crystal & symmetry & system & theory & remark & result & measured \\
\hline
BaThAlP3 & Cmcm & - & r2SCAN meta-GGA & - & electronic permittivity by r2SCAN 8.64 & - \\
BiAs (bismuth arsenide) & R3c & - & r2SCAN+rVV10 & - & formation energy 0.02 eV/atom & - \\
ThC (thorium monocarbide) & P6$_{3}$/mmc & - & r2SCAN meta-GGA & - & formation energy -0.30 eV/atom & ThC (Fm-3m): formation enthalpy -125.6 kJ/mol (298 K) \\
Y$_{4}$CuAu$_{3}$Si$_{4}$ & P6$_{3}$/mmc & - & r2SCAN meta-GGA & - & formation energy -0.87 eV/atom & - \\
Ti$_{5}$O(AsO$_{4}$)$_{6}$ & R$\bar{3}$ & neutral $\mathrm{V_{O}}$ center, O-rich limit & HSE06 hybrid DFT & - & formation energy 1.94 eV & - \\
ErAl3Ge3 & R-3 & - & r2SCAN meta-GGA & 4f moments left out & magnetic moment 0.00 μB/atom & - \\
Sr$_{2}$NiPdB$_{2}$N$_{2}$ & P$\bar{4}$m2 & - & r2SCAN meta-GGA & - & formation energy -0.91 eV/atom & - \\
MnCo & Cmmm & - & r2SCAN meta-GGA & - & density 7.80 g/cm³; energy above competing phases 29 meV/atom; cohesive energy 4.14 eV/atom; states at Fermi level 0.31 per eV per atom & - \\
Ta$_{5}$Ge$_{3}$ & I4/mcm & - & r2SCAN meta-GGA & - & formation energy -0.40 eV/atom & - \\
CuGe7V8O32 & Cm & - & r2SCAN+U & - & shear modulus 124 GPa; Young's modulus 315 GPa & - \\
MnPd4I & I4/mmm & - & r2SCAN meta-GGA & - & formation energy -0.22 eV/atom & - \\
RbKLi2Mn4As4 & Pmma & - & r2SCAN meta-GGA & - & shear modulus 23 GPa; Young's modulus 56 GPa & - \\
Ca$_{2}$BeN$_{2}$ & Ibam & - & r2SCAN meta-GGA & - & formation energy -1.01 eV/atom & - \\
NaLi2Sc4W5Co2 & P4/mmm & - & r2SCAN meta-GGA & - & density 7.85 g/cm³; energy above competing phases 77 meV/atom; cohesive energy 4.98 eV/atom; states at Fermi level 0.49 per eV per atom & - \\
ScHf$_{3}$C$_{4}$ & C2/m & - & r2SCAN meta-GGA & - & density 10.41 g/cm³; cohesive energy 7.62 eV/atom; states at Fermi level 0.277 per eV per atom & - \\
NaY$_{2}$Al$_{7}$C$_{7}$(11$\bar{2}$0) & R3m & - & r2SCAN meta-GGA & - & surface energy 2.00 J/m2 & - \\